First-principles data

Q: What does HSE06 on r2SCAN geometries (VASP) give for V on Si's site at the quadruple Shockley stacking fault (4,4) on (0001) in SiC [P63mc] (4H polytype, Zhdanov numbers counted towards the Si face, charge +1, relative to its cubic site in the bulk on the polar fault's lower-energy side) (remark: not checked against measurements; uncertain by about 0.01 eV from the potential step across the fault)?
A: The segregation energy E_seg (negative if favourable) in locally hexagonal stacking, 0.9 Å from the fault centre on the anion-face side is 0.109 eV, the E_site at d = 1.6 Å from the fault center (cation-face side, cubic layer) is 0.129 eV and the site energy at 3.5 Å from the fault center toward the anion face (cubic stacking) is 0.072 eV.